Computed values

We ran DFT (PBEsol) on Au2Cu3 in I4/mmm (remark: without LO-TO splitting) and found that its highest-frequency Γ mode without LO–TO splitting is 213 cm-1.
We ran GFN1-xTB (tight binding) on B7N6P in R3m and found that its computed band gap is 0.45 eV.
We ran DFT (PBEsol) on ordered In0.25Al0.75N in P3m1 and found that its volume is 11.6 Å³/atom.
When HfZrGe in P4/nmm is calculated with HSE06 hybrid DFT, the density of electronic states g(E) within roughly 0.2 eV on either side of the Fermi level is 0.554 states/eV per atom.